Crystal, Symmetry, Theory, Result
CuZr6C4, Cmcm, r2SCAN, ρλ along the worst axis 46.4 ×10⁻¹⁶ Ω m²
C17H18O4, Cc, r²SCAN+rVV10 shifted to the HSE06 gap, refractive index at 589 nm normal to the ab plane 1.72; refractive index at 589 nm for light polarized along b 1.85; refractive index along the a axis at 589 nm 2.01
Ti2PuNa3Te6, C2/m, r²SCAN+rVV10, ħω_p 0.18 eV; root mean square (RMS) electron velocity on the Fermi surface 1.24 ×10⁵ m/s; lowest Drude plasma frequency 0.09 eV; Drude plasma energy (maximum over directions) 0.26 eV; degree of spin polarization of the current 100 %
C28H40NiO2P2, P-1, r²SCAN+rVV10, elastic constant C44 5.7 GPa; elastic constant C55 7.2 GPa; elastic constant C66 7.0 GPa; elastic constant C14 -1.3 GPa; elastic constant C15 -0.6 GPa; elastic constant C16 -1.6 GPa
MnInWO6, P42nm, r²SCAN+U, number of 5d electrons per tungsten atom in filled states 2.9; W 5d-band center vs. VBM (occupied states) -5.46 eV; number of 2p electrons per oxygen atom in filled states 4.9; O 2p-band center vs. VBM (occupied states) -3.73 eV
RbKNiBr4, P21/m, r²SCAN+U+rVV10, electron DOS mass mde 16 mₑ; conduction band effective density of states Nc at room temperature 1.5e+21 cm⁻³; energy of the next same-spin conduction band above the lowest conduction band 0.00 eV; hole effective mass 5.4 mₑ; mh* (DOS) 4.9 mₑ; effective density of states for holes at room temperature 2.8e+20 cm⁻³
AgGe4Te5, I4/mmm, r²SCAN+rVV10, "width of the energy range where the principal components of Re ε differ in sign 0.00 eV; mean ε2 over 800–2500 nm (interband only, no Drude term) 58"
Ru5WV6, Cmmm, r2SCAN, ρλ along the worst axis 9.53 ×10⁻¹⁶ Ω m²; degree of spin polarization of the current 22 %